Simulation summary

LAK on r²SCAN geometries run on Ge-doped InGaZnO4 (R3m, 25% of Zn sites substituted, 3.1×10²¹ cm⁻³), Ga and Zn on separate crystal planes, periodically arranged neutral dopants, cell fixed to the undoped r2SCAN one, spin-orbit interaction omitted (remark: not checked against measurements) finished: free-electron count per dopant = 2
HSE06 on r²SCAN geometries run on Ia-3 phase of In2O3 with tantalum incorporated at 3.12% of its indium sites (9.5×10²⁰ dopants per cm³), dopants: neutral and periodic, site neighbors: 6 O, lattice: undoped r2SCAN, site symmetry: 2, SOC: off (remark: not checked against measurements; another form is close in energy, and other methods may prefer it) finished: free-electron count per dopant = 2
LAK on r²SCAN geometries run on Ga-site-doped InGaZnO4 (R3m, Zr/(Zr + Ga) = 6.25 at.%, N_Zr = 7.7×10²⁰ cm⁻³), Ga and Zn on separate crystal planes, periodically arranged neutral dopants, cell fixed to the undoped r2SCAN one, spin-orbit interaction omitted (remark: not checked against measurements) finished: free-electron count per dopant = 1
r²SCAN run on InP (space group F-43m) doped with 3.1×10²⁰ cm⁻³ Sn occupying 1.56% of the In sublattice, periodically arranged neutral impurities, cell dimensions from r2SCAN+rVV10 for the undoped crystal, no spin-orbit interaction (remark: not checked against measurements; one dopant per cell can't show mixed charge states) finished: free-electron count per dopant = 1
r²SCAN run on 4H-SiC (P63mc) with Sb on 2.08% of the Si sites (1.0×10²¹ cm⁻³), periodic array of neutral dopants, site beside 4 C (hexagonal), at the undoped r2SCAN lattice, site symmetry 3m, no spin-orbit coupling (remark: not checked against measurements; another form is close in energy, and other methods may prefer it) finished: free-electron count per dopant = 1
r²SCAN run on ZnO (P63mc) with Hf on 1.39% of the Zn sites (5.9×10²⁰ cm⁻³), periodic array of neutral dopants, at the undoped r2SCAN lattice, no spin-orbit coupling (remark: not checked against measurements) finished: free-electron count per dopant = 2
TASK on r²SCAN geometries run on F-43m SiGe with [Sb_Si] = 1.5×10²¹ cm⁻³ (6.25% of Si sites), ordered-alloy model without spin-orbit coupling, periodic arrangement of neutral dopant atoms, undoped bulk r2SCAN cell dimensions (remark: not checked against measurements) finished: free-electron count per dopant = 1
TASK on r²SCAN geometries run on Sb-doped InGaZnO4 (R3m, 11.1% of Zn sites substituted, 1.4×10²¹ cm⁻³), Ga and Zn on separate crystal planes, periodically arranged neutral dopants, cell fixed to the undoped r2SCAN one, spin-orbit interaction omitted (remark: not checked against measurements; one dopant per cell can't show mixed charge states) finished: free-electron count per dopant = 1
HSE06 on r²SCAN geometries run on SiGe (space group F-43m) doped with 8.7×10²⁰ cm⁻³ P occupying 3.7% of the Si sublattice, ordered-alloy model without spin-orbit coupling, periodic arrangement of neutral dopant atoms, undoped bulk r2SCAN cell dimensions (remark: not checked against measurements) finished: free-electron count per dopant = 1, calculated band gap E_g of the undoped host = 1.100 eV
TASK on r²SCAN geometries run on 3C-SiC (F-43m) with Te on 6.25% of the Si sites (3.0×10²¹ cm⁻³), periodic array of neutral dopants, at the undoped r2SCAN lattice, no spin-orbit coupling (remark: not checked against measurements) finished: free-electron count per dopant = 2
r²SCAN run on Sb-doped 4H-SiC (P6₃mc, 1.56% of C sites substituted, 7.6×10²⁰ cm⁻³), uncharged dopants in a regular array, each on a hexagonal site next to 4 silicon atoms, r2SCAN lattice as before doping, 3m symmetry at the dopant, SOC ignored (remark: not checked against measurements; another form is close in energy, and other methods may prefer it) finished: free-electron count per dopant = 1
HSE06 on r²SCAN geometries run on Si (Fd-3m) with Bi on 1.56% of the Si sites (7.7×10²⁰ cm⁻³), periodic array of neutral dopants, at the undoped r2SCAN lattice, no spin-orbit coupling (remark: not checked against measurements) finished: free-electron count per dopant = 1, calculated band gap E_g of the undoped host = 1.142 eV
TASK on r²SCAN geometries run on ZnO (P63mc) with Mo on 2.78% of the Zn sites (1.2×10²¹ cm⁻³), periodic array of neutral dopants, at the undoped r2SCAN lattice, site symmetry 3m, no spin-orbit coupling (remark: not checked against measurements; one dopant per cell can't show mixed charge states; dopant states pin the Fermi level, so the carrier count is an estimate) finished: free-electron count per dopant = 1.71
HSE06 on r²SCAN geometries run on GaN:Te (P6₃mc) with [Te] = 9.2×10²⁰ cm⁻³ (2.08% of N sites), periodically doped with neutral impurities, r2SCAN cell parameters from before doping, excluding SOC (remark: not checked against measurements) finished: free-electron count per dopant = 1, calculated band gap E_g of the undoped host = 3.197 eV
HSE06 on r²SCAN geometries run on Zr-doped ZnO (P63mc, 2.78% of Zn sites substituted, 1.2×10²¹ cm⁻³), periodically doped with neutral impurities, r2SCAN cell parameters from before doping, excluding SOC (remark: not checked against measurements) finished: free-electron count per dopant = 2, calculated band gap E_g of the undoped host = 2.514 eV
TASK on r²SCAN geometries run on H-doped ZnO (P63mc, 6.25% of O sites substituted, 2.6×10²¹ cm⁻³), periodic impurity array (q = 0), undoped r2SCAN latt. params., site sym. 3m, w/o SOC (remark: not checked against measurements; another form is close in energy, and other methods may prefer it) finished: free-electron count per dopant = 1
HSE06 on r²SCAN geometries run on F-doped ZnO (P63mc, 6.25% of O sites substituted, 2.6×10²¹ cm⁻³), periodically doped with neutral impurities, r2SCAN cell parameters from before doping, excluding SOC (remark: not checked against measurements) finished: free-electron count per dopant = 1, calculated band gap E_g of the undoped host = 2.514 eV
TASK on r²SCAN geometries run on heavily zirconium-doped β-Ga2O3 (C2/m) with dopants occupying 4.17% of the gallium sites (1.6×10²¹ atoms/cm³), periodic neutral impurity centers of C_1h symmetry, 6 O in the first coordination shell, pristine r2SCAN lattice vectors, non-SOC calculation (remark: not checked against measurements) finished: free-electron count per dopant = 1
r²SCAN run on Zr-doped InGaZnO4 (R3m, 11.1% of Zn sites substituted, 1.4×10²¹ cm⁻³), Ga and Zn on separate crystal planes, periodically arranged neutral dopants, cell fixed to the undoped r2SCAN one, spin-orbit interaction omitted (remark: not checked against measurements) finished: free-electron count per dopant = 2
TASK on r²SCAN geometries run on SiGe (space group F-43m) doped with 2.2×10²⁰ cm⁻³ Sb occupying 0.926% of the Ge sublattice, ordered-alloy model without spin-orbit coupling, periodic arrangement of neutral dopant atoms, undoped bulk r2SCAN cell dimensions (remark: not checked against measurements) finished: free-electron count per dopant = 1
HSE06 on r²SCAN geometries run on GaN:Sn (P6₃mc) with [Sn] = 9.2×10²⁰ cm⁻³ (2.08% of Ga sites), periodically doped with neutral impurities, r2SCAN cell parameters from before doping, excluding SOC (remark: not checked against measurements) finished: free-electron count per dopant = 1, calculated band gap E_g of the undoped host = 3.197 eV
r²SCAN run on InP (space group F-43m) doped with 7.3×10²⁰ cm⁻³ Se occupying 3.7% of the P sublattice, periodically arranged neutral impurities, cell dimensions from r2SCAN+rVV10 for the undoped crystal, no spin-orbit interaction (remark: not checked against measurements) finished: free-electron count per dopant = 1
TASK on r²SCAN geometries run on 3C-SiC (F-43m) with Bi on 0.926% of the C sites (4.5×10²⁰ cm⁻³), periodic array of neutral dopants, at the undoped r2SCAN lattice, no spin-orbit coupling (remark: not checked against measurements) finished: free-electron count per dopant = 1
LAK on r²SCAN geometries run on heavily doped Si (Fd-3m) with Bi substituting for 0.463% of the host atoms (2.3×10²⁰ cm⁻³), periodically doped with neutral impurities, r2SCAN cell parameters from before doping, excluding SOC (remark: not checked against measurements) finished: free-electron count per dopant = 1